Computed values

Compound & Space group & Case & Method & Result \\
\hline
LaYCuO4 & Aem2 & - & PBE & maximum distance from La to its first-shell neighbors 2.896 angstrom \\
La2Lu2N3F3 & Pm & +2% biaxial strain in the (001) plane & r2SCAN & maximum distance from La to its first-shell neighbors 2.736 angstrom; lattice strain Δd/d0 of the (001) planes -1.899 % \\
orthorhombic Bi2 La1 & Cmce & (010) plane strained biaxially by -2% & PBEsol & maximum distance from La to its first-shell neighbors 3.493 angstrom; lattice strain Δd/d0 of the (010) planes 1.057 % \\
orthorhombic Co1 La1 Mn1 & Imma & (001) plane strained biaxially by +3% & PBE & maximum distance from La to its first-shell neighbors 3.398 angstrom; lattice strain Δd/d0 of the (001) planes -3.353 % \\
triclinic B2 Cl1 La1 O4 & P-1 & at 4 GPa & PBEsol & maximum distance from La to its first-shell neighbors 2.675 angstrom; volume strain εV -4.883 % \\
Na2LaYO4 & C2/m & -3% uniaxial strain along [100] & r2SCAN & maximum distance from La to its first-shell neighbors 2.439 angstrom; mean strain normal to the load axis 0.417 % \\
orthorhombic La2 O6 W1 & P2_12_12_1 & under uniaxial strain of +2% in the [010] direction & r2SCAN & maximum distance from La to its first-shell neighbors 2.695 angstrom; mean strain normal to the load axis -0.581 % \\
orthorhombic K1 La1 Si4 & Pmmm & (100) plane strained biaxially by +3% & PBE & maximum distance from La to its first-shell neighbors 3.445 angstrom; lattice strain Δd/d0 of the (100) planes -1.257 % \\
monoclinic Cu1 La1 S1 Te1 & P2_1/c & (010) plane strained biaxially by +1.5% & r2SCAN & maximum distance from La to its first-shell neighbors 3.711 angstrom; lattice strain Δd/d0 of the (010) planes -0.946 % \\
monoclinic Al1 La2 Lu1 O6 & Pm & (001) plane strained biaxially by -0.8% & PBE & maximum distance from La to its first-shell neighbors 2.587 angstrom; lattice strain Δd/d0 of the (001) planes 1.466 % \\
monoclinic Ag2 La1 Na1 Zn2 & Cm & under uniaxial strain of +1.6% in the [010] direction & PBEsol & maximum distance from La to its first-shell neighbors 3.782 angstrom; mean strain normal to the load axis -0.497 % \\
orthorhombic La1 Si2 Ti1 & Pmn2_1 & - & PBE & maximum distance from La to its first-shell neighbors 3.185 angstrom \\
orthorhombic Co10 La1 Nd1 & Pmmm & - & PBE & maximum distance from La to its first-shell neighbors 3.210 angstrom \\
La2TiO5 & Pnma & -1% uniaxial strain along [100] & PBE & maximum distance from La to its first-shell neighbors 2.580 angstrom; mean strain normal to the load axis 0.326 % \\
monoclinic La1 Nb1 O8 Ta1 Y1 & P2 & (001) plane strained biaxially by +1.5% & PBEsol & maximum distance from La to its first-shell neighbors 2.623 angstrom; lattice strain Δd/d0 of the (001) planes -1.126 % \\
orthorhombic La2 O6 Sc1 Y1 & Amm2 & at 5 GPa & PBEsol & maximum distance from La to its first-shell neighbors 2.579 angstrom; volume strain εV -3.333 % \\